First-principles data

formula; symmetry; system; method; result
Mo; Im-3m; V substituting for Mo, 1 in 32; LDA; substitutional energy -0.49 eV
indium gallium aluminum phosphide InGaAlP3; No. 44; substitutional Ge on the P site (next to 2 Al and 2 In), substitution level 1/15; PBEsol; "length of lattice vector a 3.906 Å; b-axis lattice constant 3.974 Å; lattice parameter c 17.02 Å; average of the 4 shortest interatomic distances from the doping site 2.508 Å; ΔV_atom/V_atom 0.796 %"
cotunnite-type barium bromide; -; -; B3LYP; "computed widest band gap in the vicinity of the Fermi level 5.829 eV; computed energy separation between the highest filled and lowest empty states 5.829 eV"
ordered AlP0.5Sb0.5 (11-20) surface; No. 156; 12.3 Å thick; HSE06@PBE; computed energy band gap 1.40 eV